DFT results

SrNi4O8 (space group R-3m)
functional: r²SCAN
remark: doubtful: it includes the strain energy of another functional's geometry
formation energy: -1.39 eV per atom

2H-MoSe2 (space group P6_3/mmc), point defect Zr_Mo, 1 out of 8
functional: r2SCAN+D3(BJ)
lattice constant a: 3.352 Å
lattice constant c: 12.87 Å
mean distance from the doped site to its 6 nearest neighbours: 2.619 Å
change in volume per atom: 2.014 %

WPd2 (space group Immm), neutral W vacancy, 27-atom cell
functional: r²SCAN
density of states within about 0.4 eV of the Fermi level: 0.591 states/eV per atom

Cr5TlSe8 (space group C2/m), neutral point defect Tl_i, periodic cell with 28 atoms
functional: r2SCAN+rVV10
net spin moment of the cell: 31 μB
largest spin moment on one atom: 3.172 μB

Co2Fe2Mn3 (space group R-3m)
functional: MACE-MPA-0 (machine-learned potential)
volume: 10.7 Å³ per atom

Sc5NiAg4 (space group P4/mmm), (110) surface, 4.6 Å film
functional: GGA-PBEsol
theoretical band gap: 0.00 eV

Bi2Ca4Sb (space group I-42d), neutral point defect V_Bi, periodic cell with 28 atoms
functional: r²SCAN
mean outward shift of the defect site's first shell of neighbours: 0.208 Å
largest shift of a host atom: 0.280 Å

CdPb4S5 (100) (space group I4/m), thickness t = 9.2 Å
functional: HISS
remark: doubtful: it includes the strain energy of another functional's geometry
surface energy: 0.32 J/m²

rhombohedral NbKO3
functional: CAM-B3LYP
theoretical band gap: 7.01 eV

PdIrLaAs2 (space group P4/nmm), point defect Sn_As (5-fold site), 1 out of 16
functional: r²SCAN
substitution energy: 0.56 eV

Sn3NiPt2La3, (10-10)-oriented slab, approximately 13 Å thick, indexed in the ordered unit cell, with Y on the outermost La sites
functional: HSE
work function: 3.38 eV

FeInB2O6 (space group R-3), point defect Al_In, 1 out of 4
functional: PBEsol+DMFT
remark: not the ground state
largest lasting moment of a d shell in the paramagnet: 4.752 μB
largest instantaneous moment of a d shell: 4.775 μB

VRb2F4 (space group I4/mmm), neutral point defect v_F (next to 2 V), 28-atom supercell, referenced to the pure elements
functional: GGA-PBEsol
formation energy: 6.12 eV

Nb2PdS6 (space group C2/m)
functional: rVV10
volume: 20.0 Å³ per atom

Zn2CaSi2 (100) (space group I4/mmm), thickness t = 4.2 Å
functional: vdW-DF3-opt2
remark: doubtful
density of states within about 0.2 eV of the Fermi level: 0.421 states/eV per atom

ζ-Fe2N-type W2C, point defect P_C, with 25% phosphorus
functional: HISS+SOC
density of states within about 0.4 eV of the Fermi level: 0.370 states/eV per atom